Computed values

| Crystal | Symmetry | Case | Method | Relative change in resistivity for a tenfold reduction in the assumed scattering rate [%] | κel (DMFT, PM phase, T = 600 K) [W m⁻¹ K⁻¹] |
|---|---|---|---|---|---|
| Co2FeSc | Fm-3m | j: 0.1, double counting: fixed, bands: r2scan, kelvin: 600 | r2SCAN+DMFT at 600 K with J = 0.1 eV and a fixed double counting | 39 | 14.3 |